formula, case, functional, remark, result
bare Ru(0001), "reaction Hf(OtBu)4 → C16H35HfO4* + H* (by C-H scission; Hf(OtBu)4 = tetrakis(tert-butoxo)hafnium) at a full inhibitor layer of acetylacetone (enol) (bound by Hacac → C5H7O2* + ½ H2; 2.5 per nm²), 1.57 nm² cell, gas at 10 Pa", transition-state theory on rev-vdW-DF2//r²SCAN+rVV10, "not checked against measurements; assumes that the H is carried off; the inhibitors move aside, over an unknown barrier; with estimated vibrations", "log10 of the net rate per site in s⁻¹, ignoring competing reactions (150 °C) -17.0; log10 of the net rate per site in s⁻¹, ignoring competing reactions (250 °C) -14.9; log10 of the net rate per site in s⁻¹, ignoring competing reactions (350 °C) -13.4"
a-Si3N4 with 4.3 NH2/nm² and 4.3 NH/nm², "reaction N-H* + SiMe3(NHSiMe3) → N-SiMe3* + SiMe3(NH2) (SiMe3(NHSiMe3) = hexamethyldisilazane), 1.16 nm² surface unit cell, gas-phase pressure of 10 Pa", transition-state theory on rev-vdW-DF2//r²SCAN+rVV10, this method missed its lab check on sticking probabilities; its edge-sharing tetrahedra may be unusually reactive; one patch of a glass that a learned potential made; the slab has a lower form, "log10 of the net rate per site in s⁻¹, ignoring competing reactions (150 °C) -12.8; log10 of the net rate per site in s⁻¹, ignoring competing reactions (250 °C) -10.8; log10 of the net rate per site in s⁻¹, ignoring competing reactions (350 °C) -9.4; log10 of the net rate per site in s⁻¹, ignoring competing reactions (450 °C) -8.3"
amorphous MoO3 with 4.1 OH per nm² (a model of molybdenum's native oxide), "reaction [C6H6N]* + MoCl5 → Cl* + [C6H6N]MoCl4 at a full inhibitor layer of aniline (bound by aniline + OH* → C6H6N* + H2O; 2.7 per nm²), 1.46 nm² cell, gas at 10 Pa", transition-state theory on HSE06-D3(BJ)//r²SCAN+rVV10, "not checked against measurements; a structure isn't fully relaxed; from a constrained structure, not a true saddle; one patch of a glass that a learned potential made; with estimated vibrations", "log10 of the net rate per site in s⁻¹, ignoring competing reactions (250 °C) -11.6; log10 of the net rate per site in s⁻¹, ignoring competing reactions (400 °C) -9.1; log10 of the net rate per site in s⁻¹, ignoring competing reactions (550 °C) -7.5"
OH-terminated amorphous SiO2 (4.1 OH nm⁻²), "reaction [C2H3O2]* + Hf(MeCp)2Me(OMe) → Me* + [C2H3O2]Hf(MeCp)2(OMe) (Hf(MeCp)2Me(OMe) = methoxo(methyl)bis(methylcyclopentadienyl)hafnium) at a full inhibitor layer of acetic acid (bound by AcOH + OH* → C2H3O2* + H2O; 3.4 per nm²), 1.45 nm² surface unit cell, gas-phase pressure of 10 Pa", transition-state theory on HSE06-D3(BJ)//r²SCAN+rVV10, not checked against measurements; an unconfirmed saddle; one patch of a glass that a learned potential made; the separated products may be too high; the slab has a lower form; with estimated vibrations, "log10 of the net rate per site in s⁻¹, ignoring competing reactions (150 °C) -17.4; log10 of the net rate per site in s⁻¹, ignoring competing reactions (250 °C) -14.7; log10 of the net rate per site in s⁻¹, ignoring competing reactions (350 °C) -12.9"
Mo(110) (clean surface), "reaction [C4H10N]* + MoO2Cl2 → Cl* + [C4H10N]MoO2Cl* at a full inhibitor layer of butylamine (bound by BuNH2 → C4H10N* + ½ H2; 5.9 per nm²), 1.54 nm² surface unit cell, gas-phase pressure of 10 Pa", transition-state theory on rev-vdW-DF2//r²SCAN+rVV10, "not checked against measurements; from a constrained structure, not a true saddle; other bonds change too; the adsorbed precursor is ionized, so this holds only at about one per cell; the top may be a constrained point on the way into the layer; with estimated vibrations", "log10 of the net rate per site in s⁻¹, ignoring competing reactions (250 °C) -21.8; log10 of the net rate per site in s⁻¹, ignoring competing reactions (400 °C) -17.0; log10 of the net rate per site in s⁻¹, ignoring competing reactions (550 °C) -14.0"
bare TiN(100), "reaction [C2H5O]* + Ru(PhEt)(Et-chd) → [C2H5O]Ru(PhEt)* + Et-chd (Ru(PhEt)(Et-chd) = (1-ethyl-1,4-cyclohexadiene)(ethylbenzene)ruthenium) at a full inhibitor layer of ethanol (bound by EtOH → C2H5O* + ½ H2; 6.7 per nm²), less one molecule per cell,, 1.78 nm² cell, gas at 10 Pa", transition-state theory on optB88-vdW//r²SCAN+rVV10, "not checked against measurements; from a constrained structure, not a true saddle; its electronic state is in doubt; the final products' energy is unknown; with estimated vibrations", "log10 of the net rate per site in s⁻¹, ignoring competing reactions (150 °C) -39.2; log10 of the net rate per site in s⁻¹, ignoring competing reactions (250 °C) -32.0; log10 of the net rate per site in s⁻¹, ignoring competing reactions (350 °C) -27.1"
"monoclinic ZrO2(-111), hydroxylated (4.5 bridging OH per nm²)", "reaction O-H* + Hf(NMe2)4 → O-Hf(NMe2)3* + HNMe2 (Hf(NMe2)4 = tetrakis(dimethylamido)hafnium) at a full inhibitor layer of (dimethylamino)trimethylsilane (bound by SiMe3(NMe2) + H* → SiC3H9* + C2H7N; 3.0 per nm²), less one molecule per cell,, 1.33 nm² surface unit cell, gas-phase pressure of 10 Pa", transition-state theory on rev-vdW-DF2//r²SCAN+rVV10, not checked against measurements; with estimated vibrations, "log10 of the net rate per site in s⁻¹, ignoring competing reactions (150 °C) -6.1; log10 of the net rate per site in s⁻¹, ignoring competing reactions (250 °C) -6.1; log10 of the net rate per site in s⁻¹, ignoring competing reactions (350 °C) -6.1"
OH-terminated amorphous Al2O3 (7.2 OH nm⁻²), "reaction Mo(MeCp)(CO)2(NO) → Mo(MeCp)(CO)(NO)* + CO (Mo(MeCp)(CO)2(NO) = dicarbonyl(methylcyclopentadienyl)(nitrosyl)molybdenum) at a full inhibitor layer of aniline (bound by aniline + OH* → C6H6N* + H2O; 4.5 per nm²), less one molecule per cell,, 1.11 nm² surface unit cell, gas-phase pressure of 10 Pa", transition-state theory on rev-vdW-DF2//r²SCAN+rVV10, "not checked against measurements; a higher saddle may lie on the way; from a constrained structure, not a true saddle; one patch of a glass that a learned potential made; the constraint may raise the top; the slab has a lower form; the true top may be higher; with estimated vibrations", "log10 of the net rate per site in s⁻¹, ignoring competing reactions (150 °C) -43.7; log10 of the net rate per site in s⁻¹, ignoring competing reactions (250 °C) -35.9; log10 of the net rate per site in s⁻¹, ignoring competing reactions (350 °C) -30.5"